Computed values

| Compound | System | Method | Remark | Lowest principal static permittivity | Middle principal static permittivity | Highest principal static permittivity |
|---|---|---|---|---|---|---|
| rock-salt MgO with 4 Cd for Mg in 16 formula units | one quasi-random cell, stress-free, space group P1, pseudocubic axes a ≤ b ≤ c, single domain at 0 K and fixed strain | r2SCAN+rVV10 with PBEsol's Born charges and ε∞ | this method missed its lab check; r2SCAN+rVV10 misses the rise in permittivity seen in real (Be,Mg)O films | 13.5 | 14.8 | 15.4 |
| CaTiO3 in the perovskite structure with 2 Bi and 2 Sc substituting for Ca and Ti, respectively, per 8 f.u. | single SQS cell clamped at its stress-free shape and volume, P1 space group, pseudocubic setting with a ≤ b ≤ c, one domain, T = 0 K | DFT (PBEsol) | the same calculation in r2SCAN+rVV10 missed its lab check; the perovskite cell's tilts and polarity may come from its cation order; the cell is polar, so this may be a frozen ferroelectric's response; r2SCAN+rVV10 overestimates undoped CaTiO3's permittivity | 66.7 | 69.7 | 97.5 |
| (111)-oriented SrZrO3/BaZrO3 perovskite superlattice | stress-free P-1 phase, 2/2 cation-plane repeat, pseudocubic a ≤ b ≤ c, monodomain, clamped (constant strain) at 0 K | DFT (PBEsol) | not checked against measurements; its symmetry isn't settled | 35.8 | 42.0 | 68.3 |
| Ca-deficient perovskite CaTiO3 with 1 Ca-site vacancy and 2 Ca-site Bi per 8 f.u. | lowest-energy configuration found, zero stress, space group Pm, pseudocubic axes a ≤ b ≤ c, single-domain response at 0 K and constant strain | DFT-LDA | the same calculation in r2SCAN+rVV10 missed its lab check; the perovskite cell's tilts and polarity may come from its cation order; the cell is polar, so this may be a frozen ferroelectric's response; r2SCAN+rVV10 overestimates undoped CaTiO3's permittivity | 114 | 140 | 152 |
| perovskite BaTiO3 with 1 Zn for Ti and 2 Ta for Ti in 8 formula units | lowest arrangement found, stress-free, space group Cm, pseudocubic axes a ≤ b ≤ c, single domain at 0 K and fixed strain | r2SCAN+rVV10 with PBEsol's Born charges and ε∞ | this method missed its lab check; the cell is polar, so this may be a frozen ferroelectric's response | 47.5 | 66.1 | 73.6 |
| rutile-structured TiO2 with 2 indium substituted for titanium and 1 missing oxygen atom per 16 formula units | lowest in energy of the configurations sampled, zero-stress P1 structure, undistorted rutile axes a ≤ b, monodomain at 0 K with strain held fixed | r2SCAN+rVV10 with PBEsol's Born charges and ε∞ | this method missed its lab check; the rutile cell can't hold a distortion that may lower it; undoped rutile TiO2 comes out much too soft | 34.4 | 81.2 | 150 |
| perovskite SrZrO3 with 1 Y for Zr and 1 Ta for Zr in 8 formula units | lowest arrangement found, stress-free, space group P-1, pseudocubic axes a ≤ b ≤ c, single domain at 0 K and fixed strain | DFT (PBEsol) | the same calculation in r2SCAN+rVV10 missed its lab check | 34.2 | 45.2 | 50.9 |